Relaxed structures from a DFT study of Ti substituting for Si at the Σ3 (112)[1-10] symmetric tilt grain boundary in fluorite CoSi2

They can include metastable forms and reference structures, such as a clean host or a free molecule. Learned potentials proposed many of the starting structures, and made any amorphous part.

A periodic cell (Co66Si131Ti), relaxed in r2SCAN with the first 27 atoms held:
198
Lattice="11.276 0 0 0 9.2068 0 0 0 24.1439" pbc="T T T"
Si 0.94 2.665 0.966
Si 4.698 2.665 0.966
Si 8.457 2.665 0.966
Co 0.94 4.941 1.145
Co 4.698 4.941 1.145
Co 8.457 4.941 1.145
Si 0.94 7.253 1.174
Si 4.698 7.253 1.174
Si 8.457 7.253 1.174
Si 0.94 2.049 22.768
Si 4.698 2.049 22.768
Si 8.457 2.049 22.768
Si 0.94 6.707 22.861
Si 4.698 6.707 22.861
Si 8.457 6.707 22.861
Co 0.94 4.336 22.952
Co 4.698 4.336 22.952
Co 8.457 4.336 22.952
Si 2.819 5.311 23.992
Si 6.578 5.311 23.992
Si 10.336 5.311 23.992
Co 2.819 7.699 24.004
Co 6.578 7.699 24.004
Co 10.336 7.699 24.004
Si 2.819 0.884 24.141
Si 6.578 0.884 24.141
Si 10.336 0.884 24.141
Co 2.819 1.85 1.998
Co 6.577 1.851 1.997
Co 10.337 1.851 1.997
Si 2.818 8.721 2.09
Si 6.577 8.721 2.091
Si 10.336 8.722 2.092
Si 2.819 4.175 2.207
Si 6.577 4.176 2.206
Si 10.337 4.176 2.206
Si 0.938 1.127 3.184
Si 4.697 1.127 3.184
Si 8.456 1.128 3.18
Co 0.939 8.05 3.245
Co 4.696 8.05 3.244
Co 8.456 8.051 3.244
Si 0.94 5.713 3.267
Si 4.697 5.713 3.267
Si 8.457 5.714 3.267
Si 2.819 2.62 4.248
Si 6.577 2.622 4.245
Si 10.337 2.622 4.246
Co 2.819 4.933 4.348
Co 6.578 4.936 4.344
Co 10.336 4.936 4.345
Si 2.817 7.241 4.338
Si 6.576 7.247 4.342
Si 10.334 7.247 4.342
Co 0.94 1.873 5.342
Co 4.699 1.873 5.341
Co 8.457 1.875 5.336
Si 0.938 4.175 5.42
Si 4.699 4.175 5.42
Si 8.456 4.177 5.415
Si 0.939 8.775 5.416
Si 4.699 8.776 5.415
Si 8.457 8.778 5.414
Si 2.819 1.098 6.425
Si 6.58 1.107 6.43
Si 10.333 1.107 6.43
Si 2.818 5.699 6.514
Si 6.575 5.71 6.507
Si 10.336 5.709 6.507
Co 2.819 8 6.506
Co 6.58 8.01 6.51
Co 10.333 8.009 6.511
Si 0.941 2.638 7.528
Si 4.691 2.638 7.527
Si 8.454 2.651 7.512
Co 0.935 4.946 7.601
Co 4.701 4.946 7.601
Co 8.456 4.953 7.599
Si 0.935 7.238 7.592
Si 4.7 7.238 7.593
Si 8.456 7.249 7.611
Co 2.816 1.853 8.61
Co 6.582 1.874 8.595
Co 10.326 1.874 8.595
Si 2.816 8.765 8.646
Si 6.575 8.774 8.645
Si 10.332 8.774 8.645
Si 2.817 4.17 8.693
Si 6.576 4.166 8.674
Si 10.335 4.166 8.674
Si 8.454 1.107 9.617
Si 0.914 1.086 9.657
Si 4.718 1.087 9.657
Si 0.931 5.633 9.767
Si 4.701 5.633 9.766
Si 8.454 5.641 9.755
Co 0.919 8.005 9.803
Co 4.711 8.005 9.804
Co 8.453 8.047 9.842
Si 2.815 7.204 10.696
Si 6.578 7.155 10.694
Si 10.328 7.156 10.693
Si 6.592 2.505 10.768
Si 10.317 2.506 10.768
Ti 2.815 2.495 10.861
Co 6.599 4.871 10.889
Co 10.307 4.871 10.889
Co 2.816 4.953 10.891
Co 8.456 1.486 11.919
Si 0.884 3.918 11.937
Si 4.746 3.915 11.937
Co 0.825 1.497 11.964
Co 4.809 1.494 11.963
Si 8.454 3.868 11.977
Si 0.926 8.358 12.05
Si 8.453 8.316 12.073
Si 4.705 8.356 12.051
Si 2.814 6.51 13.033
Si 6.571 6.576 13.043
Si 10.334 6.577 13.042
Co 2.816 4.208 13.177
Si 2.817 1.894 13.266
Si 6.622 2.015 13.276
Si 10.286 2.017 13.276
Co 6.578 4.318 13.257
Co 10.33 4.32 13.258
Co 0.946 7.369 14.069
Co 4.682 7.367 14.069
Co 8.452 7.381 14.083
Si 0.907 0.492 14.178
Si 4.724 0.491 14.178
Si 8.454 0.5 14.174
Si 0.965 5.038 14.279
Si 4.666 5.037 14.279
Si 8.454 5.059 14.309
Co 2.816 1.147 15.329
Co 6.589 1.18 15.34
Co 10.319 1.18 15.341
Si 2.816 3.482 15.327
Si 2.816 8.075 15.272
Si 6.567 8.096 15.267
Si 10.34 8.097 15.267
Si 6.575 3.514 15.364
Si 10.333 3.515 15.364
Si 0.941 6.589 16.322
Si 4.692 6.588 16.323
Si 8.455 6.601 16.333
Si 0.937 1.96 16.429
Si 4.695 1.96 16.429
Si 8.454 1.979 16.445
Co 0.948 4.274 16.422
Co 4.685 4.273 16.422
Co 8.454 4.287 16.445
Co 2.816 7.325 17.435
Co 6.571 7.335 17.425
Co 10.339 7.336 17.425
Si 2.817 0.425 17.494
Si 6.575 0.432 17.501
Si 10.335 0.433 17.501
Si 2.816 5.028 17.502
Si 6.564 5.034 17.503
Si 10.344 5.035 17.503
Si 0.941 8.101 18.518
Si 4.693 8.1 18.518
Si 8.455 8.1 18.518
Co 0.939 1.195 18.599
Co 4.694 1.194 18.599
Co 8.455 1.194 18.603
Si 0.941 3.495 18.583
Si 4.695 3.494 18.584
Si 8.456 3.496 18.596
Si 2.819 6.554 19.609
Si 6.577 6.557 19.604
Si 10.337 6.558 19.604
Si 2.817 1.958 19.686
Si 6.573 1.959 19.687
Si 10.336 1.959 19.687
Co 2.818 4.249 19.68
Co 6.574 4.251 19.679
Co 10.338 4.251 19.678
Si 0.941 0.428 20.732
Si 4.699 0.428 20.732
Si 8.458 0.427 20.734
Si 0.94 5.036 20.742
Si 4.697 5.035 20.742
Si 8.456 5.035 20.741
Co 0.94 7.328 20.689
Co 4.7 7.328 20.689
Co 8.458 7.326 20.686
Si 2.821 8.102 21.719
Si 6.58 8.101 21.719
Si 10.337 8.101 21.719
Si 2.819 3.571 21.838
Si 6.577 3.572 21.838
Si 10.337 3.572 21.837
Co 2.819 1.174 21.912
Co 6.578 1.173 21.912
Co 10.337 1.173 21.912

A periodic cell (Co66Si131Ti), relaxed in r2SCAN with the first 27 atoms held:
198
Lattice="11.276 0 0 0 9.2068 0 0 0 24.1439" pbc="T T T"
Si 0.94 2.665 0.966
Si 4.698 2.665 0.966
Si 8.457 2.665 0.966
Co 0.94 4.941 1.145
Co 4.698 4.941 1.145
Co 8.457 4.941 1.145
Si 0.94 7.253 1.174
Si 4.698 7.253 1.174
Si 8.457 7.253 1.174
Si 0.94 2.049 22.768
Si 4.698 2.049 22.768
Si 8.457 2.049 22.768
Si 0.94 6.707 22.861
Si 4.698 6.707 22.861
Si 8.457 6.707 22.861
Co 0.94 4.336 22.952
Co 4.698 4.336 22.952
Co 8.457 4.336 22.952
Si 2.819 5.311 23.992
Si 6.578 5.311 23.992
Si 10.336 5.311 23.992
Co 2.819 7.699 24.004
Co 6.578 7.699 24.004
Co 10.336 7.699 24.004
Si 2.819 0.884 24.141
Si 6.578 0.884 24.141
Si 10.336 0.884 24.141
Co 2.817 1.852 2.001
Co 6.577 1.851 2.001
Co 10.338 1.852 2.001
Si 2.818 8.725 2.092
Si 6.577 8.723 2.09
Si 10.335 8.725 2.092
Si 2.818 4.175 2.207
Si 6.578 4.176 2.205
Si 10.338 4.175 2.207
Si 0.939 1.135 3.2
Si 4.695 1.132 3.19
Si 8.458 1.133 3.19
Co 0.938 8.056 3.245
Co 4.698 8.053 3.241
Co 8.455 8.053 3.241
Si 0.939 5.717 3.268
Si 4.698 5.716 3.265
Si 8.456 5.716 3.266
Si 6.577 2.626 4.249
Si 2.816 2.623 4.254
Si 10.339 2.624 4.254
Co 2.817 4.937 4.342
Co 6.577 4.939 4.342
Co 10.338 4.937 4.343
Si 2.818 7.248 4.337
Si 10.334 7.249 4.337
Si 6.576 7.253 4.34
Co 0.94 1.884 5.37
Co 4.697 1.885 5.351
Co 8.458 1.886 5.352
Si 0.94 4.179 5.423
Si 4.694 4.184 5.415
Si 8.46 4.185 5.415
Si 0.939 8.79 5.418
Si 4.702 8.789 5.406
Si 8.454 8.79 5.405
Si 6.577 1.118 6.438
Si 2.821 1.126 6.473
Si 10.333 1.127 6.473
Si 2.819 5.72 6.502
Si 6.577 5.726 6.497
Si 10.334 5.72 6.502
Co 2.827 8.023 6.496
Co 6.578 8.023 6.508
Co 10.327 8.023 6.496
Si 4.695 2.664 7.526
Si 8.454 2.665 7.526
Si 0.937 2.63 7.577
Co 0.939 4.952 7.59
Co 4.704 4.971 7.588
Co 8.451 4.973 7.589
Si 0.939 7.254 7.568
Si 4.697 7.264 7.6
Si 8.456 7.265 7.602
Co 6.575 1.891 8.599
Si 2.826 8.777 8.642
Si 6.575 8.786 8.643
Si 10.324 8.777 8.642
Co 2.839 1.887 8.668
Co 10.312 1.887 8.667
Si 2.828 4.184 8.663
Si 6.577 4.179 8.659
Si 10.325 4.184 8.664
Si 8.436 1.108 9.65
Si 4.715 1.106 9.652
Si 0.937 5.621 9.747
Si 4.722 5.662 9.741
Si 8.428 5.662 9.742
Co 0.936 7.946 9.777
Co 4.714 8.039 9.83
Co 8.434 8.041 9.832
Ti 0.937 1.073 9.87
Si 2.824 7.179 10.687
Si 6.574 7.159 10.706
Si 10.324 7.179 10.688
Si 6.576 2.51 10.773
Si 2.885 2.558 10.856
Si 10.267 2.559 10.856
Co 2.881 4.91 10.87
Co 6.575 4.866 10.881
Co 10.268 4.91 10.871
Si 0.937 4.078 11.749
Si 4.717 3.889 11.944
Si 8.434 3.888 11.945
Co 4.765 1.477 11.954
Co 8.388 1.475 11.953
Si 0.937 8.457 12.011
Co 0.938 1.806 12.137
Si 4.692 8.324 12.065
Si 8.458 8.323 12.066
Si 2.814 6.499 13.022
Si 6.574 6.539 13.039
Si 10.335 6.5 13.023
Co 2.747 4.183 13.184
Co 10.405 4.185 13.186
Co 6.575 4.277 13.241
Si 2.923 1.904 13.285
Si 10.227 1.906 13.285
Si 6.576 1.966 13.282
Co 0.937 7.393 14.019
Co 4.683 7.326 14.067
Co 8.465 7.325 14.067
Si 4.722 0.443 14.191
Si 8.43 0.443 14.192
Si 0.937 0.498 14.208
Si 4.655 5.006 14.269
Si 8.496 5.007 14.269
Si 0.938 5.066 14.275
Co 2.837 1.134 15.347
Co 6.576 1.146 15.343
Co 10.313 1.135 15.347
Si 2.817 3.475 15.344
Si 10.334 3.475 15.345
Si 2.813 8.063 15.252
Si 6.575 8.053 15.258
Si 10.338 8.063 15.251
Si 6.575 3.489 15.355
Si 0.938 6.588 16.302
Si 4.697 6.57 16.322
Si 8.455 6.57 16.322
Si 0.937 1.948 16.424
Si 4.702 1.951 16.441
Si 8.45 1.951 16.441
Co 0.938 4.269 16.402
Co 4.687 4.259 16.414
Co 8.464 4.26 16.414
Co 2.815 7.319 17.416
Co 6.576 7.319 17.422
Co 10.337 7.319 17.416
Si 2.821 0.415 17.511
Si 6.577 0.414 17.508
Si 10.333 0.415 17.51
Si 2.814 5.018 17.494
Si 6.576 5.015 17.489
Si 10.337 5.018 17.494
Si 0.938 8.09 18.516
Si 4.695 8.086 18.515
Si 8.457 8.086 18.515
Co 0.938 1.188 18.595
Co 4.699 1.185 18.605
Co 8.454 1.185 18.605
Si 0.939 3.49 18.573
Si 4.696 3.488 18.581
Si 8.457 3.488 18.581
Si 2.819 6.55 19.598
Si 6.578 6.547 19.6
Si 10.337 6.55 19.598
Si 2.817 1.953 19.685
Si 6.576 1.951 19.689
Si 10.335 1.953 19.686
Co 2.816 4.245 19.674
Co 6.577 4.242 19.674
Co 10.338 4.245 19.674
Si 0.941 0.424 20.731
Si 4.699 0.422 20.736
Si 8.458 0.421 20.736
Si 0.939 5.031 20.738
Si 4.698 5.029 20.737
Si 8.456 5.029 20.737
Co 0.941 7.323 20.684
Co 4.699 7.321 20.686
Co 8.459 7.32 20.685
Si 2.821 8.096 21.716
Si 6.58 8.095 21.716
Si 10.338 8.096 21.716
Si 2.819 3.569 21.835
Si 6.578 3.569 21.836
Si 10.337 3.569 21.835
Co 2.819 1.17 21.912
Co 6.578 1.169 21.915
Co 10.338 1.17 21.912

A periodic cell (Co66Si131Ti), relaxed in r2SCAN with the first 27 atoms held:
198
Lattice="11.276 0 0 0 9.2068 0 0 0 24.1439" pbc="T T T"
Si 0.94 2.665 0.966
Si 4.698 2.665 0.966
Si 8.457 2.665 0.966
Co 0.94 4.941 1.145
Co 4.698 4.941 1.145
Co 8.457 4.941 1.145
Si 0.94 7.253 1.174
Si 4.698 7.253 1.174
Si 8.457 7.253 1.174
Si 0.94 2.049 22.768
Si 4.698 2.049 22.768
Si 8.457 2.049 22.768
Si 0.94 6.707 22.861
Si 4.698 6.707 22.861
Si 8.457 6.707 22.861
Co 0.94 4.336 22.952
Co 4.698 4.336 22.952
Co 8.457 4.336 22.952
Si 2.819 5.311 23.992
Si 6.578 5.311 23.992
Si 10.336 5.311 23.992
Co 2.819 7.699 24.004
Co 6.578 7.699 24.004
Co 10.336 7.699 24.004
Si 2.819 0.884 24.141
Si 6.578 0.884 24.141
Si 10.336 0.884 24.141
Co 2.82 1.852 2.001
Co 6.577 1.852 2.001
Co 10.335 1.851 2.001
Si 2.818 8.724 2.092
Si 6.577 8.723 2.092
Si 10.335 8.723 2.092
Si 2.82 4.176 2.205
Si 6.577 4.175 2.205
Si 10.336 4.175 2.205
Si 0.938 1.133 3.19
Si 4.698 1.133 3.195
Si 8.454 1.132 3.194
Co 0.938 8.054 3.245
Co 4.696 8.054 3.246
Co 8.456 8.054 3.246
Si 0.939 5.718 3.265
Si 4.698 5.718 3.265
Si 8.457 5.718 3.264
Si 2.82 2.626 4.253
Si 6.577 2.627 4.252
Si 10.334 2.626 4.253
Co 2.818 4.941 4.34
Co 6.577 4.942 4.34
Co 10.336 4.941 4.34
Si 2.817 7.254 4.344
Si 6.576 7.253 4.342
Si 10.335 7.253 4.344
Co 0.939 1.883 5.353
Co 4.701 1.884 5.357
Co 8.452 1.884 5.356
Si 0.94 4.186 5.413
Si 4.698 4.182 5.413
Si 8.456 4.181 5.412
Si 0.939 8.787 5.414
Si 4.696 8.787 5.415
Si 8.458 8.788 5.415
Si 2.821 1.119 6.446
Si 10.332 1.119 6.446
Si 6.576 1.119 6.463
Si 2.818 5.722 6.499
Si 6.576 5.721 6.5
Si 10.334 5.722 6.499
Co 2.813 8.022 6.514
Co 6.576 8.024 6.507
Co 10.34 8.022 6.513
Si 4.707 2.648 7.542
Si 8.441 2.648 7.542
Si 0.936 2.665 7.522
Co 0.938 4.973 7.588
Co 4.696 4.957 7.584
Co 8.456 4.957 7.583
Si 0.938 7.267 7.614
Si 4.697 7.255 7.587
Si 8.454 7.255 7.587
Co 2.825 1.891 8.618
Co 10.323 1.891 8.617
Si 2.818 4.182 8.649
Si 6.576 4.178 8.649
Si 10.333 4.182 8.649
Si 2.821 8.789 8.649
Si 10.326 8.79 8.648
Co 6.575 1.873 8.657
Si 6.573 8.782 8.651
Si 0.936 1.124 9.598
Si 4.691 1.103 9.716
Si 8.457 1.103 9.715
Si 0.935 5.672 9.735
Si 4.682 5.661 9.733
Si 8.465 5.661 9.732
Co 4.685 8.022 9.803
Co 8.46 8.022 9.802
Co 0.935 8.072 9.861
Si 2.82 7.171 10.702
Si 6.573 7.197 10.687
Si 10.326 7.172 10.701
Si 2.819 2.508 10.792
Si 6.573 2.527 10.816
Si 10.329 2.508 10.791
Co 6.573 4.914 10.836
Co 2.79 4.881 10.855
Co 10.355 4.882 10.856
Si 4.732 4.021 11.795
Si 8.415 4.02 11.794
Co 0.935 1.408 11.881
Si 0.936 3.798 11.855
Co 8.494 1.649 12.004
Co 4.653 1.65 12.004
Si 4.697 8.426 12.024
Si 8.451 8.426 12.024
Si 0.935 8.284 12.09
Si 2.838 6.517 13.032
Si 10.308 6.517 13.031
Si 6.573 6.553 13.023
Co 10.258 4.161 13.15
Co 2.891 4.162 13.15
Co 6.575 4.26 13.199
Si 2.732 1.893 13.26
Si 10.413 1.892 13.261
Si 6.573 1.951 13.269
Co 4.7 7.379 14.038
Co 8.446 7.379 14.038
Co 0.935 7.348 14.09
Si 0.935 0.444 14.19
Si 4.692 0.491 14.18
Si 8.455 0.491 14.18
Ti 0.936 4.96 14.185
Si 4.706 5.044 14.265
Si 8.443 5.045 14.266
Si 6.574 8.082 15.249
Co 2.812 1.129 15.34
Co 10.334 1.13 15.341
Co 6.574 1.16 15.333
Si 2.838 3.459 15.344
Si 6.574 3.495 15.335
Si 10.309 3.459 15.344
Si 2.818 8.053 15.261
Si 10.329 8.054 15.261
Si 0.936 6.567 16.341
Si 4.693 6.583 16.303
Si 8.456 6.584 16.303
Si 0.936 1.935 16.438
Si 4.691 1.954 16.428
Si 8.456 1.955 16.428
Co 0.936 4.238 16.42
Co 4.701 4.272 16.409
Co 8.447 4.272 16.409
Co 2.827 7.316 17.431
Co 6.575 7.322 17.409
Co 10.323 7.316 17.431
Si 2.819 0.412 17.506
Si 6.576 0.422 17.495
Si 10.333 0.411 17.507
Si 2.814 5.013 17.489
Si 6.574 5.021 17.496
Si 10.335 5.014 17.488
Si 0.937 8.078 18.513
Si 4.701 8.093 18.516
Si 8.448 8.093 18.516
Co 0.938 1.174 18.608
Co 4.697 1.191 18.596
Co 8.454 1.191 18.596
Si 0.939 3.474 18.597
Si 4.7 3.493 18.576
Si 8.452 3.493 18.576
Si 2.822 6.546 19.605
Si 10.334 6.547 19.605
Si 6.577 6.552 19.595
Si 2.818 1.95 19.685
Si 6.575 1.957 19.682
Si 10.333 1.95 19.684
Co 2.82 4.241 19.677
Co 6.576 4.248 19.677
Co 10.334 4.241 19.676
Si 0.94 0.418 20.739
Si 4.7 0.425 20.731
Si 8.457 0.425 20.731
Si 0.939 5.028 20.737
Si 4.698 5.032 20.739
Si 8.455 5.032 20.739
Co 0.941 7.318 20.686
Co 4.702 7.324 20.686
Co 8.455 7.325 20.686
Si 2.821 8.095 21.716
Si 6.579 8.098 21.718
Si 10.337 8.095 21.716
Si 2.82 3.567 21.838
Si 6.578 3.57 21.836
Si 10.336 3.568 21.838
Co 2.82 1.169 21.912
Co 6.578 1.172 21.911
Co 10.337 1.17 21.912

A periodic cell (Co66Si131Ti), relaxed in r2SCAN with the first 27 atoms held:
198
Lattice="11.276 0 0 0 9.2068 0 0 0 24.1439" pbc="T T T"
Si 0.94 2.665 0.966
Si 4.698 2.665 0.966
Si 8.457 2.665 0.966
Co 0.94 4.941 1.145
Co 4.698 4.941 1.145
Co 8.457 4.941 1.145
Si 0.94 7.253 1.174
Si 4.698 7.253 1.174
Si 8.457 7.253 1.174
Si 0.94 2.049 22.768
Si 4.698 2.049 22.768
Si 8.457 2.049 22.768
Si 0.94 6.707 22.861
Si 4.698 6.707 22.861
Si 8.457 6.707 22.861
Co 0.94 4.336 22.952
Co 4.698 4.336 22.952
Co 8.457 4.336 22.952
Si 2.819 5.311 23.992
Si 6.578 5.311 23.992
Si 10.336 5.311 23.992
Co 2.819 7.699 24.004
Co 6.578 7.699 24.004
Co 10.336 7.699 24.004
Si 2.819 0.884 24.141
Si 6.578 0.884 24.141
Si 10.336 0.884 24.141
Co 2.819 1.849 1.999
Co 6.578 1.85 1.999
Co 10.337 1.849 1.998
Si 2.819 8.72 2.091
Si 6.577 8.721 2.091
Si 10.335 8.72 2.091
Si 2.819 4.172 2.205
Si 6.578 4.173 2.206
Si 10.336 4.172 2.204
Si 0.939 1.124 3.186
Si 4.698 1.127 3.187
Si 8.456 1.126 3.186
Co 0.938 8.046 3.242
Co 4.698 8.048 3.242
Co 8.455 8.048 3.242
Si 0.939 5.709 3.267
Si 4.699 5.711 3.267
Si 8.456 5.711 3.267
Si 2.819 2.615 4.249
Si 10.337 2.615 4.249
Si 6.578 2.618 4.25
Co 2.82 4.929 4.343
Co 6.578 4.932 4.346
Co 10.335 4.928 4.343
Si 2.819 7.238 4.334
Si 6.577 7.242 4.341
Si 10.334 7.237 4.334
Co 0.94 1.865 5.347
Co 4.698 1.871 5.348
Co 8.458 1.87 5.348
Si 0.94 4.163 5.412
Si 4.699 4.171 5.418
Si 8.457 4.171 5.418
Si 0.94 8.769 5.412
Si 4.702 8.773 5.411
Si 8.454 8.772 5.411
Si 2.819 1.095 6.437
Si 6.577 1.102 6.438
Si 10.336 1.095 6.437
Si 2.818 5.698 6.506
Si 6.577 5.703 6.51
Si 10.336 5.697 6.506
Co 2.824 7.999 6.497
Co 6.577 8.005 6.51
Co 10.331 7.998 6.496
Si 0.938 2.619 7.535
Si 4.692 2.636 7.527
Si 8.459 2.636 7.527
Co 0.94 4.923 7.59
Co 4.697 4.941 7.6
Co 8.458 4.941 7.6
Si 0.939 7.22 7.566
Si 4.697 7.237 7.597
Si 8.456 7.237 7.598
Co 2.818 1.852 8.611
Co 6.576 1.871 8.607
Co 10.335 1.852 8.611
Si 2.815 8.755 8.636
Si 6.575 8.77 8.645
Si 10.336 8.755 8.636
Si 2.817 4.151 8.668
Si 6.577 4.163 8.669
Si 10.338 4.151 8.668
Si 8.454 1.096 9.649
Si 0.939 1.053 9.678
Si 4.699 1.096 9.65
Si 0.938 5.599 9.756
Si 4.698 5.63 9.756
Si 8.453 5.63 9.756
Co 0.936 7.962 9.76
Co 4.698 8.019 9.817
Co 8.451 8.02 9.818
Si 2.81 7.153 10.675
Si 6.575 7.156 10.681
Si 10.339 7.153 10.675
Si 2.812 2.494 10.77
Si 6.576 2.511 10.774
Si 10.341 2.496 10.769
Co 2.829 4.867 10.879
Co 6.575 4.876 10.882
Co 10.321 4.867 10.879
Co 4.726 1.53 11.933
Co 8.43 1.53 11.932
Co 0.938 1.596 11.928
Si 0.937 3.929 11.915
Si 4.688 3.898 11.926
Si 8.465 3.898 11.928
Si 4.689 8.347 12.05
Si 8.46 8.347 12.05
Si 0.938 8.392 11.975
Si 2.822 6.591 13.024
Si 6.574 6.556 13.02
Si 10.325 6.591 13.023
Si 2.851 2.009 13.234
Si 10.301 2.01 13.234
Co 2.829 4.321 13.236
Co 6.577 4.276 13.211
Co 10.325 4.322 13.237
Si 6.577 1.978 13.255
Co 0.936 7.33 14.054
Co 4.711 7.377 14.061
Co 8.437 7.377 14.061
Ti 0.938 0.486 14.192
Si 4.702 0.508 14.157
Si 8.45 0.508 14.157
Si 0.939 5.013 14.297
Si 4.711 5.059 14.283
Si 8.441 5.06 14.283
Co 2.861 1.202 15.343
Co 6.576 1.179 15.326
Co 10.29 1.202 15.343
Si 6.576 3.518 15.341
Si 2.833 8.095 15.263
Si 6.575 8.101 15.259
Si 10.317 8.095 15.264
Si 2.824 3.522 15.355
Si 10.328 3.522 15.355
Si 0.937 6.601 16.318
Si 4.699 6.616 16.318
Si 8.452 6.616 16.318
Si 0.938 1.979 16.438
Si 4.726 2 16.445
Si 8.427 2 16.445
Co 0.939 4.287 16.445
Co 4.707 4.309 16.428
Co 8.447 4.309 16.428
Co 2.819 7.342 17.432
Co 10.333 7.342 17.432
Co 6.576 7.353 17.424
Si 2.824 0.444 17.497
Si 6.576 0.444 17.495
Si 10.329 0.445 17.497
Si 2.822 5.043 17.505
Si 10.331 5.043 17.505
Si 6.577 5.055 17.508
Si 0.939 8.109 18.515
Si 4.697 8.111 18.523
Si 8.456 8.112 18.524
Co 0.938 1.202 18.605
Co 4.704 1.208 18.604
Co 8.447 1.208 18.604
Si 0.939 3.502 18.598
Si 4.693 3.51 18.586
Si 8.46 3.51 18.587
Si 2.819 6.562 19.606
Si 6.578 6.569 19.604
Si 10.336 6.562 19.605
Si 2.819 1.964 19.69
Si 6.576 1.971 19.695
Si 10.333 1.964 19.69
Co 2.819 4.255 19.682
Co 6.577 4.26 19.676
Co 10.336 4.255 19.682
Si 0.94 0.434 20.734
Si 4.699 0.433 20.734
Si 8.457 0.433 20.734
Si 0.939 5.041 20.742
Si 4.699 5.041 20.743
Si 8.456 5.041 20.743
Co 0.941 7.335 20.688
Co 4.7 7.333 20.69
Co 8.457 7.332 20.69
Si 2.822 8.104 21.719
Si 6.579 8.105 21.721
Si 10.337 8.105 21.718
Si 2.818 3.574 21.838
Si 6.578 3.576 21.836
Si 10.338 3.574 21.838
Co 2.82 1.176 21.914
Co 6.578 1.177 21.912
Co 10.336 1.176 21.914
